Calculated properties

Formula, Case, Method, Remark, IIR per cell (E ⊥ surface) [km/mol]
Q³ α-cristobalite SiO2(101) surface (4.9 SiOH nm⁻²), "band of the O-H stretch of OH bonded to Hf and Si (one mode per cell) at the reacting site after the step O-HfCl3* + H2O → O-HfCl2(OH)* + HCl (earlier: HfCl4 binds at O-H and loses Cl as HCl), A_cell = 1.6 nm²", rev-vdW-DF2, not checked against measurements; the product may have lower forms, 6.3
otherwise hydrogen-saturated 2×1 silicon (001) surface, "band of the umbrella of SiH3 bonded to Ge (one mode per cell) at the reacting site after the step SiH4(g) → SiH3* + H* (at the two atoms of one dimer (bare Ge and bare Ge)), A_cell = 2.4 nm²", DFT-PBEsol, not checked against measurements; the product may have lower forms, 120